Computed values

1. Co3Ru3In2Al4 (0 0 1) surface in No. 123: RPBE (remark: on the first side of (001), O next to Co and In, H to Co and Ru) barrier to splitting gaseous H2O in RPBE 0.87 eV, transition-state energy for splitting H2O in RPBE 0.87 eV, energy of H2O's fragments side by side in RPBE -0.27 eV
2. ThRu2P2 (1 0 1) surface in No. 62: r2SCAN (remark: may be polar) surface energy 1.57 J/m2